clean Si(100)-p(2×2) asymmetric-dimer surface after addition of 13.5 F/nm², one impact of a neutral 25 eV He atom, normal incidence, impact parameters 0.72 Å to F (1.0 Å above the surface) and 1.81 Å to Si (0.2 Å below), slab at 0 K, depth measured from the topmost host atom, positive inward / r2SCAN molecular dynamics (remark: one trajectory, not a mean) / depth of the projectile (at 12.9 fs) -0.48 Å / depth of the projectile (at 15.1 fs) -0.25 Å / depth of the projectile (at 24 fs) 0.34 Å / depth of the projectile (at 25.1 fs) 0.43 Å / depth of the projectile (at 43.9 fs) 0.66 Å / depth of the projectile (at 58.9 fs) -1.48 Å
fluorinated monoclinic HfO2(-111), with 18.3 F per nm², after adding 6.1 HF per nm², one impact of a neutral 50 eV Ar atom, target at 0 K, bombarded at normal incidence, line of incidence 1.12 Å from H (2.2 Å below the surface) and 0.58 Å from O (2.9 Å below), depth zero at the highest host atom, negative on the vacuum side / r2SCAN molecular dynamics (remark: one trajectory, not a mean) / depth of the projectile (at 269.9 fs) -0.36 Å
β-Si3N4(0001) with 6.0 NH2 and 6.0 NH per nm², after adding 5.3 HCl per nm², one impact of a neutral 25 eV Ar atom, incident along the normal, on a line that passes 1.56 Å from Cl 2.5 Å above the top and 0.60 Å from H 0.7 Å above the top, slab at 0 K, depths below the host's highest atom, negative above it / r2SCAN molecular dynamics (remark: one trajectory, not a mean) / depth of the projectile (at 1.2 fs) -5.86 Å / depth of the projectile (at 7.1 fs) -5.21 Å / depth of the projectile (at 13 fs) -4.56 Å / depth of the projectile (at 19 fs) -3.93 Å / depth of the projectile (at 25.3 fs) -3.32 Å / depth of the projectile (at 32.1 fs) -2.73 Å
non-crystalline SiO2 with Si-CH3 groups at 4.1 per nm², one impact of a neutral 25 eV Ar atom, θ_i = 0°, b = 1.54 Å from O at −3.2 Å and 1.40 Å from O at −5.8 Å relative to the top, T_slab = 0 K, depth positive below the host's top atom and negative above / r2SCAN molecular dynamics (remark: one trajectory, not a mean; a learned potential made the glass) / depth of the projectile (at 36.7 fs) 1.60 Å / depth of the projectile (at 42.9 fs) 2.25 Å / depth of the projectile (at 72.2 fs) 4.65 Å / depth of the projectile (at 106.7 fs) 4.55 Å / depth of the projectile (at 243.2 fs) 1.51 Å / depth of the projectile (at 340.7 fs) -0.79 Å